DFT results

Al$_{4}$In$_{2}$N$_{3}$P$_{3}$ (P3m1), Ge substitutional on Al (Ge$_\text{Al}$) (site 4 of 4), 1/12 substitution | mBEEF (remark: doubtful: it includes the strain energy of another functional's geometry) | substitution energy E$_{sub}$ 1.8 eV
PtCoFe$_{9}$Mn (P4mm), Al substitutional on Fe (Al$_\text{Fe}$) (site 2 of 6), 1/18 substitution | r²SCAN | substitution energy E$_{sub}$ -0.4 eV
V4AgTe8 (I-4m2), S substituting for Te (4-fold site), 1 in 16 | GGA-PBEsol | substitution energy E$_{sub}$ -0.4 eV
D022 VAl3 (I4/mmm), Zr substituting for Al (site 1 of 2), 1 in 27 | r²SCAN | substitution energy E$_{sub}$ 0.7 eV
Zn$_{2}$Cd$_{2}$Se$_{3}$Te (C2), I substitutional on Te (I$_\text{Te}$), 1/4 substitution | r²SCAN+rVV10 | substitution energy E$_{sub}$ 0.9 eV
NbAu$_{3}$Te$_{4}$ (P$\bar{4}$3m), Cd substitutional on Au (Cd$_\text{Au}$), 1/12 substitution | PET-OMat-S (machine-learned potential) | substitution energy E$_{sub}$ 0.0 eV
Ga3AlSeTe5 (Cm), Sb substituting for Se, 1 in 5 | MACE-MPA-0 (machine-learned potential) | substitution energy E$_{sub}$ 1.4 eV
CaPd4P2 (P42/mnm), Sc substituting for Ca, 1 in 4 | PET-OMAD-S (machine-learned potential) | substitution energy E$_{sub}$ 0.1 eV
SnGe$_{3}$Te$_{4}$ (Pm), B substitutional on Ge (B$_\text{Ge}$) (site 2 of 3), 1/12 substitution | r²SCAN (remark: doubtful: it includes the strain energy of another functional's geometry) | substitution energy E$_{sub}$ 2.4 eV
Pt$_{2}$Ti$_{2}$Se$_{5}$Te$_{3}$ (P3m1), Bi substitutional on Te (Bi$_\text{Te}$) (site 2 of 3), 1/9 substitution | r²SCAN+D3(BJ) | substitution energy E$_{sub}$ 0.3 eV
Heusler AlCo$_{2}$Ta, Pd substitutional on Al (Pd$_\text{Al}$), 1/8 substitution | BEEF-vdW (remark: doubtful: it includes the strain energy of another functional's geometry) | substitution energy E$_{sub}$ 1.3 eV
FeAl3Si2 (Pbcn), Ge substituting for Al (10-fold site), 1 in 12 | r²SCAN | substitution energy E$_{sub}$ 0.8 eV
InRhFeHf (F$\bar{4}$3m), Si substitutional on In (Si$_\text{In}$), 1/8 substitution | GGA-PBEsol | substitution energy E$_{sub}$ -0.9 eV
AgPt$_{4}$Te$_{8}$ (I$\bar{4}$m2), Cl substitutional on Te (Cl$_\text{Te}$) (4-fold site), 1/16 substitution | r²SCAN | substitution energy E$_{sub}$ -0.1 eV
Sn$_{5}$Pt$_{5}$Nb$_{4}$ (P1), Al substitutional on Pt (Al$_\text{Pt}$) (7-fold site), 1/10 substitution | r²SCAN+rVV10 (remark: doubtful: it includes the strain energy of another functional's geometry) | substitution energy E$_{sub}$ 3.7 eV
Tl$_{4}$HgS$_{2}$ (P$\bar{1}$), I substitutional on S (I$_\text{S}$), 1/10 substitution | r²SCAN+rVV10+SOC (remark: doubtful: it includes the strain energy of another functional's geometry) | substitution energy E$_{sub}$ -0.1 eV